DFT results

Within r2SCAN with the coupling to phonons, Zr3AlC (space group Cmcm) is found to have a Sommerfeld constant from r2SCAN with any spin-orbit coupling correction included of 10.62 mJ/(mol K²).
Within r2SCAN meta-GGA, LiPdH3 (space group R-3c) is found to have a modulus of rigidity of 35 GPa and a Young's modulus (Y) of 90 GPa.
Within r2SCAN meta-GGA, AlHf6N4 (space group P63/mmc) is found to have an E_f of -1.50 eV per atom.
Within r2SCAN+rVV10, Cd7ZnTe8 (space group F-43m) is found to have a modulus of rigidity of 15 GPa and a Young's modulus (Y) of 39 GPa.
Within r2SCAN+U, Cu3Ga2VO6 (space group P6_3/mcm) is found to have a modulus of rigidity of 56 GPa and a Young's modulus (Y) of 151 GPa.
RbNaMgBr2Cl2 (space group P2_1/c) was studied in r2SCAN meta-GGA, where its bulk elastic modulus equals 25 GPa.
Sc3HfN4 (space group Cmmm) (start: r²SCAN) was studied in G0W0 from r2SCAN, where its hot-electron lifetime at 2 eV (G0W0) equals 6.5 fs, its G₀W₀ IMFP for 2 eV electrons equals 5.1 nm and its G₀W₀ IMFP for 5 eV electrons equals 0.8 nm.
Within HSEsol, Y3CNS (space group P3m1) is found to have an E_f of -1.59 eV per atom.
Within HSE06 hybrid DFT, Tl4ZnNb2O8 (space group C2/m) is found to have a calculated smallest valence-to-conduction band separation at the same k-point of 3.19 eV, a bandgap calculated with spin–orbit coupling (SOC) of 3.12 eV, a theoretical density of 6.27 g/cm^3 and a decomposition energy (negative if stable) of 57 meV per atom.
Rb2AgAu2 (space group Immm) was studied in r2SCAN+rVV10, where its bulk elastic modulus equals 37 GPa.
Within r2SCAN meta-GGA, CaLaAl4Si4 (space group P-3m1) is found to have a net magnetization of 0.00 μB/atom.
The (118) surface of Rb2Zn2P2Cl (space group I4/mmm) was studied in DFT (PBEsol), where its vacuum work function equals 3.53 eV.